GGA-PBEsol run on Cs2Ag2HfSe4 (space group C222) finished: isotropic shear modulus μ (Hill approximation) = 13.99 GPa, polycrystalline Young's modulus (Hill) = 35.25 GPa, ν_H = 0.260, polycrystalline longitudinal sound velocity = 2.701 km/s, v_t (polycrystal) = 1.538 km/s